Computed values

Formula & Case & Method & Remark & E$_{B}$(O 1s) (E$_{F}$ = 0, calibrated to one experimental line) [eV] \\
\hline
bare Mo(110) & O atom (bonded to H and S) of intact adsorbed MeSO3H, coverage 0.89 per nm² & PBEsol ΔSCF on r²SCAN+rVV10 geometries & its lab check passed, but had no case like this; at best metastable, as a reacted form is lower & 533.76 \\